| compound | space group | system | functional | largest displacement of a host atom [Å] |
|---|---|---|---|---|
| LaOI | P4/nmm | neutral Li interstitial, 24-atom cell | DFT (PBEsol) | 0.070 |